Computed values

We ran rev-vdW-DF2 on Al(CH3)2F* dissociation into Al(CH3)F* and CH3* on W(110) (remark: this method missed its lab check; a bond is so stretched that an adsorbate may be little more than its pieces; no saddle, as the path falls straight to the products; the top lies below the separated reactants or products) and found that its energy barrier of the proposed pathway from the adsorbed reactant is -0.03 eV.